Simulation summary

When Ag₆Pb₆Au₂BiSb (space group Amm2, #38) is calculated with revPBE (remark: doubtful: it includes the strain energy of another functional's geometry), the enthalpy of mixing ΔH_mix from the Pmm2 end members Ag₃Pb₃AuSb and Ag₃Pb₃AuBi is 1.629 meV atom⁻¹.